DFT results

| crystal | system | method | remark | result |
|---|---|---|---|---|
| bare W(110) | ordered monolayer of the thiol C10H5F17S (R-SH → RS* + ½ H2, R = 1H,1H,2H,2H-perfluorodecyl) | BEEF-vdW on rev-vdW-DF2 geometries | this kind of calculation missed its lab check | molecular areal density of lowest energy per molecule (candidates 2.36, 2.83 and 3.54) 2.36 molecules/nm² |
| adsorbate-free Cu₂O(111) | ordered monolayer of the phosphonic acid C6H7O3P (R-PO(OH)2 → RPO3H* + H*, R = phenyl, H* on a surface anion) | r2SCAN+rVV10 on rev-vdW-DF2 geometries | this kind of calculation missed its lab check; a non-stoichiometric surface may be more stable; at one density or more, not every molecule is bonded to the surface; at one density or more, protons moved, so the layer isn't quite the equation's product; at one density or more, includes a rearrangement of the surface | coverage Γ with the lowest energy per adsorbed molecule (3.23 or 4.84) 3.23 molecules/nm² |
| clean Ru(0001) single-crystal surface | ordered monolayer of the phosphonic acid C6H7O3P (R-PO(OH)2 → RPO3H* + ½ H2, R = phenyl) | BEEF-vdW on rev-vdW-DF2 geometries | this kind of calculation missed its lab check | molecular areal density of lowest energy per molecule (candidates 3.17, 3.97 and 4.54) 3.97 molecules/nm² |
| clean (101) facet of anatase-phase TiO₂ | ordered monolayer of the sulfonic acid C8H18O3S (R-SO3H → RSO3* + H*, R = octyl, H* on a surface anion) | optB88-vdW on rev-vdW-DF2 geometries | this kind of calculation missed its lab check | molecular areal density of lowest energy per molecule (candidates 2.58, 3.45 and 5.17) 2.58 molecules/nm² |
| clean monoclinic WO₃(001) | ordered monolayer of the phosphonic acid C18H39O3P (R-PO(OH)2 → RPO3H* + H*, R = octadecyl, H* on a surface anion) | rev-vdW-DF2 | this kind of calculation missed its lab check; at one density or more, protons moved, so the layer isn't quite the equation's product | coverage Γ with the lowest energy per adsorbed molecule (1.84 or 3.69) 3.69 molecules/nm² |
| adsorbate-free AlN(10-10) | ordered monolayer of the thiol C12H26S (R-SH → RS* + H*, R = dodecyl, H* on a surface anion) | rev-vdW-DF2 | this kind of calculation missed its lab check | molecular areal density of lowest energy per molecule (candidates 2.59, 3.24 and 4.32) 3.24 molecules/nm² |
| bare Cu(100) | ordered monolayer of the thiol C18H38S (R-SH → RS* + ½ H2, R = octadecyl) | BEEF-vdW on rev-vdW-DF2 geometries | this kind of calculation missed its lab check; without the metal adatoms that real thiolates bind | molecular areal density of lowest energy per molecule (candidates 3.94, 4.51 and 5.26) 4.51 molecules/nm² |
| bare Rh(111) | ordered monolayer of the thiol C18H38S (R-SH → RS* + ½ H2, R = octadecyl) | BEEF-vdW on rev-vdW-DF2 geometries | this kind of calculation missed its lab check | molecular areal density of lowest energy per molecule (candidates 4.02, 4.6 and 5.36) 5.36 molecules/nm² |
| bare TiN(100) | ordered monolayer of the thiol C4H10S (R-SH → RS* + ½ H2, R = butyl) | rev-vdW-DF2 | this kind of calculation missed its lab check | molecular areal density of lowest energy per molecule (candidates 3.2, 3.74 and 4.48) 3.20 molecules/nm² |
| (0001)-oriented α-Al₂O₃ with a hydroxylated surface (15.3 bridging OH sites/nm²) | ordered monolayer of the silanetriol C4H12O3Si (O-H* + R-Si(OH)3 → O-Si(OH)2R* + H2O, R = butyl) | rev-vdW-DF2 | this kind of calculation missed its lab check; the silanes aren't cross-linked | coverage Γ with the lowest energy per adsorbed molecule (3.41 or 5.11) 3.41 molecules/nm² |
| clean monoclinic HfO₂(-111) | ordered monolayer of the phosphonic acid C12H11O3P (R-PO(OH)2 → RPO3H* + H*, R = biphenyl-4-yl, H* on a surface anion) | rev-vdW-DF2 | this kind of calculation missed its lab check; at one density or more, a proton has passed between the heads, so the equation gives their average form | coverage Γ with the lowest energy per adsorbed molecule (2.29 or 4.58) 2.29 molecules/nm² |
| α-cristobalite SiO2(101) with 4.9 single silanols per nm² | ordered monolayer of the silanetriol C8H20O3Si (O-H* + R-Si(OH)3 → O-Si(OH)2R* + H2O, R = octyl) | optB88-vdW on rev-vdW-DF2 geometries | this kind of calculation missed its lab check; the silanes aren't cross-linked | coverage Γ with the lowest energy per adsorbed molecule (2.45 or 4.9) 2.45 molecules/nm² |
| bare Ta(110) | ordered monolayer of the thiol C12H26S (R-SH → RS* + ½ H2, R = dodecyl) | rev-vdW-DF2 | this kind of calculation missed its lab check | molecular areal density of lowest energy per molecule (candidates 3.72, 4.35 and 5.21) 3.72 molecules/nm² |
| clean Mo(110) single-crystal surface | ordered monolayer of the thiol C12H23F3S (R-SH → RS* + ½ H2, R = 12,12,12-trifluorododecyl) | BEEF-vdW on rev-vdW-DF2 geometries | this kind of calculation missed its lab check | molecular areal density of lowest energy per molecule (candidates 3.58, 4.09 and 4.77) 3.58 molecules/nm² |
| clean monoclinic ZrO₂(-111) | ordered monolayer of the phosphonic acid C6H7O3P (R-PO(OH)2 → RPO3H* + H*, R = phenyl, H* on a surface anion) | optB88-vdW on rev-vdW-DF2 geometries | this kind of calculation missed its lab check; at one density or more, protons moved, so the layer isn't quite the equation's product | coverage Γ with the lowest energy per adsorbed molecule (2.25 or 4.51) 2.25 molecules/nm² |
| clean Ag(111) single-crystal surface | ordered monolayer of the phosphonic acid C12H27O3P (R-PO(OH)2 → RPO3H* + ½ H2, R = dodecyl) | rev-vdW-DF2 | this kind of calculation missed its lab check | molecular areal density of lowest energy per molecule (candidates 3.47, 3.97 and 4.63) 3.97 molecules/nm² |